* IrIn2 (space group #70), In_Ir–Ir_In double antisite, charge: 0: r²SCAN energy to exchange two nearby atoms 1.48 eV
* Cu2MgO4 (space group I41/a), Cu and Mg on each other's sites, charge: 0: r²SCAN energy to exchange two nearby atoms 2.93 eV
* Nb4V2Si5 (space group Ibam), Nb and V on each other's sites, charge: 0: r²SCAN energy to exchange two nearby atoms 0.39 eV
* RbZnBe3F9 (space group #188), Be_Zn–Zn_Be double antisite, charge: 0: r²SCAN (remark: ends as another defect, in which an exchanged atom lies far from the site that it was given) energy to exchange two nearby atoms 1.46 eV
* AuAl (space group #11), Al_Au–Au_Al double antisite, charge: 0: r²SCAN energy to exchange two nearby atoms 1.37 eV
* pyrochlore Y2Ir2O7, Ir_Y–Y_Ir double antisite, charge: 0: r²SCAN energy to exchange two nearby atoms 3.24 eV
* InNbTeO5(TeO3) (space group #29), In_Te–Te_In double antisite, charge: 0: r²SCAN energy to exchange two nearby atoms 1.87 eV
* monoclinic wolframite-type CuWO4 (space group #13), Cu_W–W_Cu double antisite, charge: 0: r²SCAN energy to exchange two nearby atoms 3.13 eV
* Al8SiO14 (space group #26), Al_Si–Si_Al double antisite, charge: 0: r²SCAN energy to exchange two nearby atoms -1.38 eV
* Mg3Nb6O11 (space group #164), Mg_Nb–Nb_Mg double antisite, charge: 0: r²SCAN energy to exchange two nearby atoms 2.68 eV
* Sb8Te9 (space group #166), Sb_Te–Te_Sb double antisite, charge: 0: r2SCAN+rVV10 energy to exchange two nearby atoms 0.33 eV
* ZnAl2GeN4 (space group I-42m), Al and Ge on each other's sites, charge: 0: r²SCAN energy to exchange two nearby atoms 0.50 eV
* SrB4O7 (space group #31), B_Sr–Sr_B double antisite, charge: 0: r²SCAN (remark: ends as another defect, in which an exchanged atom lies far from the site that it was given) energy to exchange two nearby atoms 7.59 eV
* 3R beta-CuSCN, N_S–S_N double antisite, charge: 0: r²SCAN energy to exchange two nearby atoms 1.03 eV
* Sr2Bi2O2Te3 (space group #12), Bi_Sr–Sr_Bi double antisite, charge: 0: r2SCAN+rVV10 energy to exchange two nearby atoms 0.69 eV
* CaZn2Si2 (space group #139), Si_Zn–Zn_Si double antisite, charge: 0: r²SCAN energy to exchange two nearby atoms 0.77 eV
* double perovskite La2NiRuO6, Ni_Ru–Ru_Ni double antisite, charge: 0: r2SCAN+U energy to exchange two nearby atoms 0.44 eV
* delafossite CuAlO2 (space group #166), Al_Cu–Cu_Al double antisite, charge: 0: r²SCAN energy to exchange two nearby atoms 5.22 eV
* Sr3Ru2O7 (space group Ccce), Ru and Sr on each other's sites, charge: 0: r²SCAN energy to exchange two nearby atoms 4.82 eV
* Li2Tl (space group #63), Li_Tl–Tl_Li double antisite, charge: 0: r²SCAN energy to exchange two nearby atoms 0.60 eV
* LaCoGe3 (space group #107), Co_Ge–Ge_Co double antisite, charge: 0: r²SCAN energy to exchange two nearby atoms 1.47 eV
* defect chalcopyrite ZnGa2Se4, Ga_Zn–Zn_Ga double antisite, charge: 0: r²SCAN energy to exchange two nearby atoms 0.33 eV
* MnNb3Se6 (space group #182), Mn_Nb–Nb_Mn double antisite, charge: 0: r²SCAN energy to exchange two nearby atoms 1.87 eV
* Ag2Ga2SeS3 (space group #5), Ag_Ga–Ga_Ag double antisite, charge: 0: r²SCAN energy to exchange two nearby atoms 1.62 eV
* 3R-AgInO2, Ag_In–In_Ag double antisite, charge: 0: r²SCAN energy to exchange two nearby atoms 3.83 eV
* MgTi3N4 (space group Cmmm), Mg and Ti on each other's sites, charge: 0: r²SCAN energy to exchange two nearby atoms 0.06 eV
* Zn2GeSiP4 (space group #82), Ge_Si–Si_Ge double antisite, charge: 0: r²SCAN energy to exchange two nearby atoms 0.02 eV
* Mg5Ga2 (space group Ibam), Ga and Mg on each other's sites, charge: 0: r²SCAN energy to exchange two nearby atoms 1.11 eV
* TaSe3 (space group #11), Se_Ta–Ta_Se double antisite, charge: 0: r2SCAN+rVV10 (remark: ends as another defect, in which an exchanged atom lies far from the site that it was given) energy to exchange two nearby atoms 4.67 eV
* Ba3Sn5 (space group Cmcm), Ba and Sn on each other's sites, charge: 0: r²SCAN (remark: ends as another defect, in which an exchanged atom lies far from the site that it was given) energy to exchange two nearby atoms 1.31 eV
* 1T-HfS2 (space group P-3m1), Hf and S on each other's sites, charge: 0: r2SCAN+rVV10 (remark: ends as another defect, in which an exchanged atom lies far from the site that it was given) energy to exchange two nearby atoms 10.06 eV
* Ca3Ir4Si4 (space group #217), Ir_Si–Si_Ir double antisite, charge: 0: r²SCAN energy to exchange two nearby atoms 2.91 eV